DFT results

At the r2SCAN + Landauer transport level, Mg substituting for Si at the Σ11 (113)[1-10] symmetric tilt grain boundary in fluorite CoSi2 (2.13 solute atoms per nm²) (remark: this method missed its lab check on pure metals' clean boundaries; may not be converged) shows a ΔRA relative to the clean boundary of -0.53 fΩ m², a resistance–area product (RA) of 1.45 fΩ m², a mean electron reflectance of 53.8 % and a Landauer conductance per unit area of 0.3703 ×10¹⁵ S/m².